DFT results

Q: What does DFT-r2SCAN give for the P_C–P_Si center in 4H-carborundum (P6₃mc) (C_h–Si_k site pair, total magnetization 0 μ_B (q = +2) and 1 μ_B (q = +1)) (remark: one charge is never the lowest (negative U); the pair isn't bound at some charges; such energies were too low in their lab check)?
A: The vertical electron photoionization energy of the defect in charge state +1 is 1.29 eV and the vertical emission energy for radiative capture of a hole by the defect in charge state +1 is 1.31 eV.

Q: What does B3LYP-D4/C-PCM give for TS1 for Zr–O cleavage by H₃PO₄ in the ZrO₂ cluster model Zr(OH)F₂-OZr(OH)₃ in aqueous solution (3 further explicit waters, etchant at 1 mol/L, a path on which the metal first binds the new group; at this point: Zr-O forms)?
A: The Zr-O bond distance (bond to the leaving group) is 1.954 Å, the magnitude of the unstable-mode frequency is 57 cm⁻¹, the bond-forming Zr–O distance is 3.248 Å and the ∠(incoming group···central atom–leaving group) is 70 degrees.

Q: What does rev-vdW-DF2 give for the reaction N2H4* → NH2NH* + H* on Mo(321) precovered with 7.2 Cl per nm² (1.11 nm² cell) (remark: this method missed its lab check on clean surfaces' barriers; any barrier to entering the layer is left out)?
A: The transition-state energy referenced to the vapour-phase reactant is -1.15 eV.

Task: estimate the DFT-r2SCAN result for the Hf_Y–N_O center in bixbyite yttrium(III) oxide (energetically preferred configuration in each charge state) (remark: not checked against measurements).
Answer: lowest principal elastic dipole moment at charge 0 (positive sign: defect expands the lattice) -7.0 eV, P2 (q = 0), elastic dipole tensor eigenvalue with P1 ≤ P2 ≤ P3 (positive for expansion) -6.4 eV and largest principal value of the elastic dipole tensor in charge state 0 (positive for lattice expansion) -2.9 eV

Task: estimate the LC-ωPBE-D3(BJ)/SMD//B3LYP-D4 result for the aqueous cleavage of the Zr-N bond of ZrF3-NHZr(OH)3 (a cluster model of the oxidised surface of a nitride of Zr) by HF2⁻ (3 further explicit waters, etchant at 1 mol/L, a path on which the metal first binds the new group) (remark: this method missed its lab check; the change with temperature is unreliable; the metal has fewer neighbors than in many solids, so may react far more easily than its film; the metal may hold too few waters; ωB97M-V's barriers on metals are below measured ones; forms with a further bridge, which can be much lower, were left out).
Answer: decadic logarithm of the Eyring–Polanyi rate per bond in s⁻¹ at 80 °C with etchant at 1 mol dm⁻³ 3.2

Task: estimate the HSE06 on r²SCAN geometries result for an O atom (bonded to 3 In and 1 Zn; to 4 In and 1 Zn without the defect; 3.03 Å from the defect) at an O vacancy with one H 3.5 Å away (charge -1; as H on metal; the missing O was bonded to 1 In and 3 Zn; the metals nearest to the vacant site are In at 1.6 Å, In at 1.8 Å, Zn at 2.0 Å, Zn at 3.6 Å and In at 3.9 Å) in amorphous InGaZnO₄ generated with a cooling rate of 270 K/ps (remark: such values missed their lab check; a learned potential made the glass; metals trap two of the electrons, and in HSE06 such forms are almost never as stable as charge +1; includes a lasting rearrangement of the glass).
Answer: ¹⁷O QCC (C_Q) 4.18 MHz

Task: estimate the r²SCAN+rVV10 result for the etch step (*Si)3Si(OH) + HF(g) + HF(g) → (*Si)2SiF(OH) + *SiH + HF(g) (HF breaking the Si-Si back bond, with a second HF as the proton's relay) on Si(111) surface with each topmost Si atom capped by a single OH (supercell cross-section 1.15 nm²) (remark: not checked against measurements; a better way to the gas may need less).
Answer: E_des of the gaseous product 0.49 eV

Task: estimate the LAK on r²SCAN geometries result for an O atom (bonded to 4 In; 3.06 Å from the defect) at an O vacancy (charge +2; the missing O was bonded to 3 In; nearest metals In at 2.3 Å, In at 2.5 Å, In at 2.8 Å, In at 3.2 Å and In at 3.2 Å) in amorphous InZnO_x (In/Zn = 5/1) (remark: such values missed their lab check; a learned potential made the glass; the sign means little, as η is near 1).
Answer: ¹⁷O QCC (C_Q) 2.15 MHz

Task: estimate the ωB97X-D3(BJ) result for the gas-phase ligand transfer Mo(allyl)Cp(CO)2 + BCl₃ → MoCpCl(CO)2 + BCl₂CH₂CHCH₂.
Answer: new Mo–Cl bond length in the first product 2.31 Å, Mayer bond order of the new Mo-Cl bond in the first product 0.99, q_Mo (Hirshfeld, product 1) 0.41 e, new B–C bond length in the second product 1.57 Å, Mayer bond index for the B-C bond formed in the second product 1.14 and Hirshfeld charge on B in the second product 0.18 e

Q: What does PW6B95-D3(BJ)//ωB97X-D3(BJ) give for gaseous Re(SiH2Cl)Cl4 (remark: the singlet is spin-contaminated, so the true gap may be twice this; strong spin-orbit coupling is left out)?
A: The singlet–triplet gap (ES − ET) is 26.7 kJ/mol.

Task: estimate the r²SCAN+rVV10 result for the removal of one surface atom as Ti(g) on initially bare TiN(100), after adsorbing 16.8 O per nm² (0.71 nm² cell) (remark: not checked against measurements; a rebuilt layer, which a real surface needn't reach; an upper bound; the slab may be too thin).
Answer: removal energy at the easiest site found, with any ligands taken from the surface 12.59 eV

Q: What does optB88-vdW//rev-vdW-DF2 give for H2O adsorbed on Rh(211) precovered with 2.8 CH2CHCH2 per nm² (1.07 nm² cell) (remark: the same calculation in rev-vdW-DF2 missed its lab check on clean surfaces)?
A: The surface binding energy of the adsorbate, Eb (negative if bound) is -0.48 eV and the change in E_ads with respect to the pristine surface (positive = less strongly bound) is 0.18 eV.

Task: estimate the r²SCAN on r²SCAN+rVV10 geometries result for a C atom (bonded to 2 H, and to O and Al of the surface) of intact adsorbed CH2 on pristine (0001) facet of α-phase Al₂O₃ (adsorbate coverage of 0.73 per nm²).
Answer: ground-state QTAIM charge of C -0.31 e, QTAIM charge of C in the presence of the core hole, including the hole's charge -0.82 e and adsorbate's uptake of Bader electrons in response to core ionisation (overstates the charge transfer) 0.61

Task: estimate the HSE06 on r²SCAN geometries result for a Ga atom (bonded to 5 O; 3.81 Å from the defect) at an O vacancy with one H 2.2 Å away (charge -1; as H on metal; the missing O was bonded to 4 In; the metals nearest to the vacant site are In at 1.8 Å, In at 2.0 Å, In at 2.4 Å, In at 2.6 Å and In at 3.7 Å) in a-InGaZnO (In:Ga:Zn = 3:1:1) (remark: such values missed their lab check; a learned potential made the glass; it may ionize in a larger cell; metals trap two of the electrons, and in HSE06 such forms are almost never as stable as charge +1).
Answer: C_Q(⁷¹Ga) -16.8 MHz

Task: estimate the transition-state theory on r²SCAN+rVV10 result for the reaction SbH* → Sb* + H* (decomposition of an adsorbed fragment; the group's H moves to a surface Ge atom that is bonded to its site) bridging neighbouring atoms of two dimers in one row (Si and Si) on otherwise clean Si0.5Ge0.5(001)-2×1, strained to the lattice of Si (−2.0%) (2.36 nm² cell) (remark: this method missed its lab check on barriers; one random arrangement of the alloy; the reference surface relaxed to a lower form).
Answer: log10 of the rate coefficient for crossing the barrier, in s⁻¹, at 400 °C 8.6, log10 of the rate coefficient for crossing the barrier, in s⁻¹, at 600 °C 9.5, log10 of the rate coefficient for crossing the barrier, in s⁻¹, at 800 °C 10.1 and log10 of the rate coefficient for crossing the barrier, in s⁻¹, at 1000 °C 10.5

Q: What does r²SCAN ΔSCF give for Be on C's site next to Be on C's site in C (Fd-3m) (charge -2, atom: Be with 3 C at 1.60 Å and 1 Be at 2.00 Å, part of the defect) (remark: such values missed their lab check, which had only other elements; one k-point can split like atoms by about 0.3 eV)?
A: The Be 1s core-level binding energy shift relative to substitutional Be on the C site in charge state -2 is 2.14 eV.